Within r2SCAN, Mg2MnTcN4 [P2] is found to have a formation energy of -0.7 eV/atom. K3O [R-3] was studied in r²SCAN+rVV10, where its formation energy equals -0.9 eV/atom. Within r²SCAN+rVV10, K8I3Br4 [C2/m] is found to have a formation energy of -1.7 eV/atom. δ-Er2S3 [P21/m] was studied in r²SCANh, where its formation energy equals -2.4 eV/atom.